Calculated properties

1. LaVO4 (P21/c), Cr on V's site: r2SCAN with HSE06 band edges (remark: Its formation energy is below zero at every Fermi level, so either the crystal takes up this defect in bulk, or a competing phase that would limit it isn't listed) photoluminescence linewidth at 300 K for recombination of a valence-band hole with the defect in charge state 0 0.71 eV
2. Mg4CdS5 (I-4m2), Mg vacancy, site 4e at 0 0 0.4: r2SCAN with HSE06 band edges (remark: further charges may be stable) photoluminescence linewidth at 300 K for recombination of a conduction-band electron with the defect in charge state -1 0.45 eV
3. GaVO4 (C2/m), N on O's site, site 4i at 0.14 0 1.0: r2SCAN with HSE06 band edges photoluminescence linewidth at 300 K for recombination of a conduction-band electron with the defect in charge state 0 0.70 eV
4. Ba2Ge2Te5 (Pna21), Ba vacancy defect, 4a site at (0.18, 0.06, 0.48): r2SCAN+rVV10 with HSE06 band edges (remark: further charges may be stable) photoluminescence linewidth at 300 K for recombination of a conduction-band electron with the defect in charge state -1 0.30 eV
5. ordered MgTe0.5Se0.5 (P3m1), F atom occupying a Se lattice site: r2SCAN+rVV10 with HSE06 band edges photoluminescence linewidth at 300 K for recombination of a valence-band hole with the defect in charge state 0 0.64 eV
6. ZnInAlO4 (Cmcm), Zn on In's site: r2SCAN with HSE06 band edges (remark: further charges may be stable) photoluminescence linewidth at 300 K for recombination of a conduction-band electron with the defect in charge state 0 0.67 eV
7. Na2AuSb (Cmcm), Cr atom occupying a Na lattice site: r2SCAN+rVV10 with HSE06 band edges photoluminescence linewidth at 300 K for recombination of a conduction-band electron with the defect in charge state +1 0.20 eV
8. CaSi2O5 (P-1), C on O's site, site 2i at 0.07 0.2 0.39: r2SCAN with HSE06 band edges (remark: further charges may be stable) photoluminescence linewidth at 300 K for recombination of a valence-band hole with the defect in charge state -1 0.76 eV
9. wolframite-type magnesium molybdate (P2/c), Mo vacancy defect: r2SCAN with HSE06 band edges photoluminescence linewidth at 300 K for recombination of a valence-band hole with the defect in charge state -2 0.65 eV
10. C (Fd-3m), P on C's site: hybrid DFT (HSE06) photoluminescence linewidth at 300 K for recombination of a valence-band hole with the defect in charge state 0 0.24 eV
11. WO2Cl2 (tungsten dioxydichloride) (Pmc21), vanadium atom occupying a W lattice site: r2SCAN+rVV10 with HSE06 band edges (remark: further charges may be stable) photoluminescence linewidth at 300 K for recombination of a conduction-band electron with the defect in charge state 0 0.59 eV
12. Mg2V2O7 (magnesium pyrovanadate) (P-1), Si atom occupying a vanadium lattice site, crystallographic site 2i, (x, y, z) = (0.36, 0.29, 0.86): r2SCAN with HSE06 band edges photoluminescence linewidth at 300 K for recombination of a conduction-band electron with the defect in charge state 0 0.67 eV
13. scheelite-type yttrium vanadate, Mg atom occupying an Y lattice site: r2SCAN with HSE06 band edges (remark: further charges may be stable) photoluminescence linewidth at 300 K for recombination of a conduction-band electron with the defect in charge state 0 0.66 eV
14. scheelite-type strontium chromate(VI), Cl atom occupying an O lattice site: r2SCAN with HSE06 band edges (remark: further charges may be stable) photoluminescence linewidth at 300 K for recombination of a valence-band hole with the defect in charge state 0 0.62 eV
15. InGa2As3 (Cc), antisite As on the In sublattice: r2SCAN+rVV10 with HSE06 band edges photoluminescence linewidth at 300 K for recombination of a valence-band hole with the defect in charge state 0 0.19 eV
16. TiGe2O6 (C2/c), interstitial Ti: r2SCAN with HSE06 band edges (remark: further charges may be stable) photoluminescence linewidth at 300 K for recombination of a conduction-band electron with the defect in charge state +4 0.58 eV